Simulation summary

Experiment gives VB (Cmcm) a formation enthalpy of -138.49 kJ/mol (298 K).
Task: estimate the BEEF-vdW result for CrB-type vanadium monoboride in Cmcm, #63 (remark: doubtful: it includes the strain energy of another functional's geometry).
Answer: E$_f$ -0.85 eV atom⁻¹

Task: estimate the r²SCAN result for Ti$_2$CoSb in P2$_1$/m, #11.
Answer: volume 17.0 Å³/atom

Q: What does r²SCAN give for SrNiCu2 in R3m?
A: The DOS within ~0.4 eV of E$_F$ is 0.504 states/eV per atom.

Q: What does mBEEF give for MnPd$_4$Cu$_3$ in P4/mmm, #123?
A: The net magnetic moment μ is 0.59 Bohr magnetons per atom.

Q: What does GGA-PBEsol give for Ni3HgAl2 in P4/mmm?
A: The E$_f$ is -0.43 eV atom⁻¹.

Q: What does HSE give for MgGeSb2 in I-42d?
A: The E$_f$ is -0.13 eV atom⁻¹.

Task: estimate the r²SCAN result for PbHfO3 in Amm2.
Answer: E$_f$ -2.86 eV atom⁻¹

Q: What does r2SCAN50 give for Sr4BiSbBr2 in P2/m (1 + 1 superlattice)?
A: The calculated E$_g$ is 3.27 eV.

Task: estimate the r²SCAN result for TbYCuInC in Pmmm (3 + 3 superlattice).
Answer: DOS within ~0.4 eV of E$_F$ 0.741 states/eV per atom, spin polarization near E$_F$ -14.82 % and largest local magnetic moment (spin contribution) 5.938 Bohr magnetons

Task: estimate the HISS result for an ultrathin sheet of GaAlSeS (2L, parallel orientation, Se eclipsing Se) (remark: doubtful).
Answer: E$_{vac}$ − E$_{CBM}$ 3.23 eV

Task: estimate the r²SCAN result for Mg$_2$TaPt$_3$ in P4/mmm, #123 (remark: doubtful: the k-mesh, or the interpolation on it, may be too coarse).
Answer: lattice parameter a 2.894 Å and c-axis lattice parameter 11.26 Å

Task: estimate the r²SCAN result for CdZn2Sb2 in P-3m1.
Answer: calculated E$_g$ 0.00 eV

As measured, Ni0.75Pt0.25 (alloy) has a saturation moment per atom of 0.44 μB.
Task: estimate the TASK result for PtNi$_3$ in P6$_3$/mmc, #194.
Answer: net magnetic moment μ 0.74 Bohr magnetons per atom

Task: estimate the GGA-PBEsol result for hexagonal tungsten monocarbide.
Answer: DOS within ~0.4 eV of E$_F$ 0.159 states/eV per atom

Task: estimate the GGA-PBEsol result for Ta$_4$FeCo in I422, #97.
Answer: volume 15.1 Å³/atom

Q: What does TASK give for Fe$_3$AlSiGe in P4/mmm, #123 ((1+1) SL)?
A: The DOS within ~0.4 eV of E$_F$ is 0.574 states/eV per atom.

Q: What does rev-vdW-DF2 give for RbTlF$_2$ in Amm2, #38 ((1+1) SL)?
A: The conduction-band effective mass is 0.45 m_e.

Q: What does HSE03 give for BaSrFe$_2$Co$_2$P$_4$ in C222, #21 ((1+1) SL)?
A: The DOS within ~0.4 eV of E$_F$ is 0.286 states/eV per atom.

Q: What does GGA-PBEsol give for HfTiNi3CuGa2 in P3m1 (1 + 1 superlattice)?
A: The volume is 13.7 Å³/atom.

Q: What does r²SCAN give for ZrScCu$_2$Si$_2$ in Pmn2$_1$, #31 ((2+2) SL)?
A: The volume is 15.5 Å³/atom.

Q: What does MS2 give for Ti3Ag3Pt2 in R-3m (1 + 1 superlattice) (remark: doubtful: it includes the strain energy of another functional's geometry)?
A: The E$_f$ is -0.21 eV atom⁻¹.

Task: estimate the GFN1-xTB (tight binding) result for niobium(IV) sulfide in R$\bar{3}$m, #166.
Answer: volume 16.0 Å³/atom

Task: estimate the GGA-PBEsol result for TaNbMo$_6$ in P4/mmm, #123 ((2+2) SL).
Answer: volume 15.8 Å³/atom

Q: What does HSE give for Mg$_2$Pt$_2$AlGa in P$\bar{6}$m2, #187 ((1+1) SL)?
A: The calculated E$_g$ is 0.00 eV.

Q: What does PET-MAD-S 1.6 (machine-learned potential) give for Nb$_2$Al$_3$Pt$_3$ in Pmmm, #47 ((1+1) SL)?
A: The volume is 15.5 Å³/atom.

Task: estimate the MACE-MPA-0 (machine-learned potential) result for orthorhombic MnCoGe.
Answer: E$_f$ -0.23 eV atom⁻¹

Q: What does HISS give for ZnSnGePBi in P1, #1?
A: The volume is 24.6 Å³/atom.

Q: What does rev-vdW-DF2 give for TiSeS in R3m, #160 ((2+2) SL)?
A: The volume is 20.4 Å³/atom.

Task: estimate the GGA-PBEsol result for Mg2SnSiN4 in Cm (1 + 1 superlattice) (remark: doubtful).
Answer: hole conductivity effective mass (directional harmonic mean) 1.598 m_e

Task: estimate the EAM (force field) result for Co$_4$Pt$_2$Cu$_3$Ni$_3$ in Pmm2, #25 ((1+1) SL).
Answer: volume 11.5 Å³/atom

Q: What does r²SCAN give for KNaCu$_2$Te$_2$ in P$\bar{3}$m1, #164?
A: The hole conductivity effective mass (directional harmonic mean) is 0.225 m_e, the modulus of rigidity (Hill average) is 21.11 GPa, the VRH Young's modulus is 52.62 GPa, the elastic stiffness constant C$_{11}$ is 101.9 GPa, the elastic stiffness constant C$_{12}$ is 37.25 GPa and the elastic stiffness constant C$_{13}$ is 13.08 GPa.

Task: estimate the PET-OMat-S (machine-learned potential) result for NbMoN$_2$ in P6$_3$/mmc, #194.
Answer: volume 10.6 Å³/atom